DFT results

gaseous OsCp, name: (cyclopentadienyl)osmium | ωB97M-V//ωB97X-D3(BJ) (remark: a ground state's spin is unsure) | Os 5d share of the extra electron's orbital in the relaxed anion: 59 % | C 2p share of the extra electron's orbital in the relaxed anion: 29 % | share of the extra electron's orbital in the relaxed anion that lies outside the free atoms' occupied shells: 12 % | root-mean-square radius of the extra electron's orbital in the relaxed anion: 1.9 Å